[PBEsol on HSE06 geometries] alpha-Al2O3 (space group R-3c), C on O's site next to interstitial Cu, charge 0, spin 1/2, about C1 symmetry: net spin on all the Al atoms = 0.06 electrons, net spin on all the C atoms = 0.32 electrons, net spin on all the Cu atoms = 0.36 electrons, net spin on all the O atoms = 0.25 electrons
[DD-PBE0 on HSE06 geometries] wurtzite AlN (space group P63mc), Be on Al's site next to Ti on Al's site, charge +1, spin 1/2, about Cs symmetry: net spin on all the Al atoms = 0.01 electrons, net spin on all the Be atoms = 0.01 electrons, net spin on all the N atoms = 0.98 electrons, net spin on all the Ti atoms = 0.00 electrons
[r2SCAN on HSE06 geometries] β-Si3N4 (space group P63/m), Al on Si's site next to Hf on Si's site, charge 0, spin 1/2, about Cs symmetry: net spin on all the Al atoms = 0.00 electrons, net spin on all the Hf atoms = -0.01 electrons, net spin on all the N atoms = 1.01 electrons, net spin on all the Si atoms = 0.00 electrons